Simulation summary

(001)Si/Si3N4 structure, N atom (bonded to 3 Si at 1.72 to 1.78 Å; 4.2 Å from the defect's centre; 0.3 Å into the amorphous Si3N4 from the interface) at a Si vacancy (charge -1; spin moment 1 μB; 3.8 Å into the Si from the interface) in a stack
functional: HSE06 ΔSCF
remark: atoms' shifts narrowly missed their lab check; one small model of the interface; the mean of any spin-split line; atoms move off their sites
N 1s binding energy shift with respect to the same atom without the defect: -0.44 eV

reaction H2* + Cl* → HCl* + H* on Ru/Si-terminated CsCl-type RuSi(110) precovered with 8.2 Cl per nm², slab area 0.97 × 10⁻¹⁴ cm² per cell
functional: harmonic transition-state theory on rev-vdW-DF2
remark: this method missed its lab check on clean surfaces' barriers; the layer rearranges into a higher form than its reference, and a lower one may exist; the surface itself rearranges; the layer has a lower arrangement that the search missed; the search may have missed a lower arrangement of the layer
log10 of the forward reaction rate per site in s⁻¹ at unit coverages and 200 °C: 3.0
log10 of the forward reaction rate per site in s⁻¹ at unit coverages and 300 °C: 4.7
log10 of the forward reaction rate per site in s⁻¹ at unit coverages and 400 °C: 5.9